1. CuSnSbSe3 (P21/m), neutral Sb-on-Se antisite (next to 3 Cu), 24-atom cell, from the pure elements: SCAN+rVV10 (remark: doubtful: it includes the strain energy of another functional's geometry) E_f 1.12 eV
2. Al3B2As5 (I-4m2), neutral B vacancy, 50-atom cell, from the pure elements: DFT (LDA) (remark: doubtful: it includes the strain energy of another functional's geometry) E_f 1.25 eV